Computed values

* V_O near the Al$_{2}$O$_{3}$/Al$_{0.25}$Ga$_{0.75}$N(0001) interface, 1.1 Å into the amorphous Al2O3 from interface 1, the Ga face, (0001), of Al0.25Ga0.75N against Al2O3, total charge +1, reaction: H in the O vacancy → the vacancy + H on a nearby anion: HSE06 (remark: one path at one site in one model; not checked against measurements) barrier for the forward reaction 2.29 eV
* regular O atom near the a-SiO$_{2}$/a-InGaZnO$_{4}$ interface, 3.2 Å into the amorphous SiO2 from interface 1, total charge +1, reaction: O-H → H on another O, sought towards the channel's middle: r2SCAN (remark: one path at one site in one model; may include a change elsewhere in the stack; not checked against measurements) barrier for the forward reaction 0.72 eV, reverse reaction barrier 1.89 eV, reaction energy -1.17 eV
* a regular Si-O bond near the interface of amorphous HfO2 on amorphous SiO2, 1.3 Å into the amorphous SiO2 from interface 1, total charge 0, reaction: Si-O + a free H atom → Si• + H-O: r2SCAN (remark: one path at one site in one model; the bonds that change differ from those named; the path may cross electronic states; an end point may not be fully relaxed; more than one step, with one saddle converged; not checked against measurements) barrier for the forward reaction 1.96 eV
* •N≡Ga3 center near the Si$_{3}$N$_{4}$ interface with polar GaN surfaces, 0.9 Å into the GaN from interface 2, the N face, (000-1), of GaN against Si3N4, total charge 0, reaction: N-H + H′2 → N-H′ + HH′: r2SCAN+rVV10 (remark: one path at one site in one model; not checked against measurements) barrier for the forward reaction 2.14 eV, reverse reaction barrier 1.42 eV, reaction energy 0.72 eV
* regular O atom near the interface of HfO2/SiO2 on Si(001), 2.2 Å into the amorphous SiO2 from interface 4, the lower (001) face of Si against SiO2, total charge +1, reaction: H in a bond of the channel → H on the interface's O: HSE06 (remark: one path at one site in one model; not checked against measurements) barrier for the forward reaction 1.14 eV, reverse reaction barrier 1.26 eV, reaction energy -0.12 eV
* •Al≡N3 center near the Si$_{3}$N$_{4}$ interface with polar Al$_{0.25}$Ga$_{0.75}$N surfaces, 0.7 Å into the Al0.25Ga0.75N from interface 1, the metal face, (0001), of Al0.25Ga0.75N against Si3N4, total charge 0, reaction: among the atoms of Al-H + HF, a step that breaks Al-H and N-H and forms H-H: r2SCAN+rVV10 (remark: one path at one site in one model; a more direct path may be much lower; not checked against measurements) barrier for the forward reaction 0.30 eV, reverse reaction barrier 0.47 eV
* Ge dangling bond backed by two Si and one Ge near the interface of SiO$_{2}$ on relaxed Si$_{0.25}$Ge$_{0.75}$(001), 1.4 Å into the Si0.25Ge0.75 from interface 1, total charge 0, reaction: Ge• + H2 → Ge-H + H: RPBE (remark: one path at one site in one model; the released atom ends up bonded, not free; the same calculation in HSE06 missed its lab check) barrier for the forward reaction 1.49 eV
* silicon dangling bond back-bonded to one oxygen and two germanium atoms near the interface of HfO$_{2}$/SiO$_{2}$ on Si$_{0.75}$Ge$_{0.25}$(001) biaxially strained to match silicon, 0.4 Å into the Si0.75Ge0.25 from interface 4, the lower (001) face of Si0.75Ge0.25 against SiO2, total charge 0, reaction: among the atoms of Si-H + HCl, a step that breaks Si-H, O-H and Hf-Cl and forms Si-Cl and H-H: r2SCAN+rVV10 (remark: one path at one site in one model; a more direct path may be much lower; not checked against measurements) barrier for the forward reaction 2.06 eV
* Si dangling bond backed by two Si and one Ge near the interface of the HfO$_{2}$/SiO$_{2}$ stack on Si$_{0.5}$Ge$_{0.5}$(001) strained to Si, 0.5 Å into the Si0.5Ge0.5 from interface 1, the upper (001) face of Si0.5Ge0.5 against SiO2, total charge 0, reaction: Si• + H2 → Si-H + H: HISS (remark: one path at one site in one model; the bonds that change differ from those named; the released atom ends up bonded, not free; the same calculation in HSE06 missed its lab check) barrier for the forward reaction 1.54 eV, reverse reaction barrier 1.31 eV, reaction energy 0.22 eV
* a regular Zn-O bond near the interface of amorphous HfO2 on amorphous InGa3Zn2O8, 0.3 Å into the amorphous HfO2 from interface 1, total charge 0, reaction: Zn-O + H2O → Zn-OH + H-O: HISS (remark: one path at one site in one model; an end point may not be fully relaxed; not checked against measurements) barrier for the forward reaction 1.20 eV
* threefold-coordinated Si with two C and one N neighbours and an unpaired dangling bond, near the nitrided SiO2/4H-SiC(11-20) interface, 0.6 Å into the 4H-SiC from interface 2, total charge 0, reaction: Si-H + HF → Si-F + H2: r2SCAN+rVV10 (remark: one path at one site in one model; not checked against measurements) barrier for the forward reaction 1.32 eV, reverse reaction barrier 2.00 eV, reaction energy -0.67 eV
* regular Si-N bond near the interface of Si2N2O on Si(001), 2.2 Å into the amorphous Si2N2O from interface 1, total charge 0, reaction: Si-N + HF → Si-F + H-N: HSE06 (remark: one path at one site in one model; the bonds that change differ from those named; may include a change elsewhere in the stack; more than one step, with one saddle converged; not checked against measurements) barrier for the forward reaction 0.57 eV, reverse reaction barrier 2.42 eV
* O₂Si≡Si• centre near the SiO$_{2}$/Si(001) interface, model 2, 0.9 Å into the amorphous SiO2 from interface 1, total charge 0, reaction: Si• + HCl → Si-Cl + H: HSE06 (remark: one path at one site in one model; a route with other bond changes is lower; not checked against measurements) barrier for the forward reaction 0.72 eV, reverse reaction barrier 0.49 eV
* oxygen vacancy near the a-HfO$_{2}$/a-InGaZn$_{4}$O$_{7}$ interface, 5.5 Å into the amorphous HfO2 from interface 2, total charge +2, reaction: H in the O vacancy + H on a nearby anion → the vacancy + H2: HSE06 (remark: one path at one site in one model; the H2 is bound to the site; more than one step, with one saddle converged; the reactants have a lower arrangement; not checked against measurements) barrier for the forward reaction 1.78 eV
* Si_3≡Si• defect near the interface of SiO$_{2}$ on Si-strained Si$_{0.75}$Ge$_{0.25}$(001), 0.8 Å into the Si0.75Ge0.25 from interface 2, total charge 0, reaction: Si-F + H2O → Si-OH + HF: HISS (remark: one path at one site in one model; may include a change elsewhere in the stack; not checked against measurements) barrier for the forward reaction 0.72 eV, reverse reaction barrier 0.41 eV, reaction energy 0.31 eV
* an O vacancy near the interface of SiO2 on the polar faces of GaN, 6.1 Å into the amorphous SiO2 from interface 1, the Ga face, (0001), of GaN against SiO2, total charge 0, reaction: Si-Si + H2O → Si-OH + H-Si: r2SCAN (remark: one path at one site in one model; may include a change elsewhere in the stack; not checked against measurements) barrier for the forward reaction 0.95 eV, reverse reaction barrier 3.55 eV, reaction energy -2.60 eV
* oxygen vacancy near the a-Al$_{2}$O$_{3}$/a-In$_{3}$GaZn$_{2}$O$_{8}$ interface, 0.4 Å into the amorphous In3GaZn2O8 from interface 1, total charge 0, reaction: the O vacancy + H2 → 2 H on its cations: r2SCAN (remark: one path at one site in one model; not checked against measurements) barrier for the forward reaction 0.74 eV, reverse reaction barrier 1.29 eV, reaction energy -0.54 eV
* oxygen vacancy near the a-HfO$_{2}$/a-InGaZnO$_{4}$ interface, 0.7 Å into the amorphous HfO2 from interface 2, total charge +1, reaction: H in the O vacancy → the vacancy + H on a nearby anion: HSE06 (remark: one path at one site in one model; not checked against measurements) barrier for the forward reaction 1.93 eV, reverse reaction barrier 0.51 eV, reaction energy 1.42 eV
* regular network Zn-O bond near the interface of a-InGa$_{3}$Zn$_{2}$O$_{8}$ with an a-Al$_{2}$O$_{3}$ overlayer, 1.6 Å into the amorphous InGa3Zn2O8 from interface 1, total charge 0, reaction: Zn-O + H2O → Zn-OH + H-O: RPBE (remark: one path at one site in one model; the bonds that change differ from those named; not checked against measurements) barrier for the forward reaction 0.70 eV, reverse reaction barrier 0.47 eV, reaction energy 0.23 eV
* a Ge dangling bond (backed by two Ge and one O) near the interface of GeO2 on Ge(001), 0.9 Å into the Ge from interface 1, total charge -1, reaction: Ge-H + H in a bond of the channel → bare Ge + H2: HISS (remark: one path at one site in one model; the bonds that change differ from those named; not checked against measurements) barrier for the forward reaction 1.04 eV, reverse reaction barrier 1.32 eV, reaction energy -0.28 eV
* ordinary Si–Si bond in the vicinity of the Si(001)/Si$_{4}$O$_{5}$N$_{2}$ interface, 1.0 Å into the Si from interface 1, total charge +1, reaction: among the atoms of Si-H-Si, a step that breaks Si-H and Si-H and forms Si-Si and O-H: r2SCAN (remark: one path at one site in one model; a more direct path may be much lower; not checked against measurements) barrier for the forward reaction 1.96 eV
* an O vacancy near the interface of amorphous Al2O3 on amorphous InGaZnO4, 1.2 Å into the amorphous Al2O3 from interface 1, total charge +2, reaction: H in the O vacancy + H on a nearby anion → the vacancy + H2: HISS (remark: one path at one site in one model; may include a change elsewhere in the stack; not checked against measurements) barrier for the forward reaction 1.29 eV, reverse reaction barrier 0.14 eV, reaction energy 1.15 eV
* regular network Si-O bond near the interface of a-SiO$_{2}$ with an a-La$_{2}$O$_{3}$ overlayer, 2.7 Å into the amorphous SiO2 from interface 1, total charge 0, reaction: Si-O + H2 → Si-H + H-O: HISS (remark: one path at one site in one model; may include a change elsewhere in the stack; not checked against measurements) barrier for the forward reaction 1.98 eV, reverse reaction barrier 1.99 eV, reaction energy -0.01 eV
* an O vacancy near the interface of amorphous HfO2 on amorphous Al2O3, 1.9 Å into the amorphous Al2O3 from interface 1, total charge 0, reaction: the O vacancy + H2 → 2 H on its cations: RPBE (remark: one path at one site in one model; not checked against measurements) barrier for the forward reaction 0.82 eV, reverse reaction barrier 1.86 eV, reaction energy -1.05 eV
* AsGaIn≡As• centre near the interface of Al$_{2}$O$_{3}$ on As-terminated In$_{0.5}$Ga$_{0.5}$As(001), 1.3 Å into the In0.5Ga0.5As from interface 1, the upper As-terminated (001) face of In0.5Ga0.5As against Al2O3, total charge 0, reaction: As-H → bare As + H in a nearby bond: HISS (remark: one path at one site in one model; the bonds that change differ from those named; a higher saddle may be missing; not checked against measurements) barrier for the forward reaction 1.34 eV, reverse reaction barrier 0.81 eV
* Si dangling bond with one back bond each to Ge, O and Si near the SiO$_{2}$/Si$_{0.5}$Ge$_{0.5}$(001) interface (Si$_{0.5}$Ge$_{0.5}$ strained to Si), 0.7 Å into the Si0.5Ge0.5 from interface 2, total charge 0, reaction: Si-H → bare Si + H in a nearby bond: HISS (remark: one path at one site in one model; the same calculation in HSE06 missed its lab check) barrier for the forward reaction 3.25 eV, reverse reaction barrier 0.84 eV, reaction energy 2.40 eV